Si(100)-(2×1), with one F on each dimer atom, one impact of a neutral 5 eV Cl atom, incident along the normal, on a line that passes 1.31 Å from Si 2.5 Å below the top and 0.63 Å from Si 3.9 Å below the top, slab at 0 K, at the moment of the greatest force on the projectile
functional: r2SCAN molecular dynamics
remark: one trajectory, not a mean
force on the bombarding species: 5.7 eV/Å
rNN(projectile–Si): 2.11 Å
projectile depth d below the host's uppermost atom (d < 0 above it): 0.82 Å

(0001) graphite surface, one impact of a neutral 30 eV Ar atom, incident along the normal, aimed at a point 0.1 Å from the middle of the widest gap between the top atoms, on a line that passes 1.32 Å from C at the top and 1.36 Å from C at the top, slab at 0 K, at the moment of the greatest force on the projectile
functional: r2SCAN molecular dynamics
remark: one trajectory, not a mean
force on the bombarding species: 30.7 eV/Å
rNN(projectile–C): 1.88 Å
projectile depth d below the host's uppermost atom (d < 0 above it): -1.12 Å
kinetic energy (KE) of the impinging particle: 10.02 eV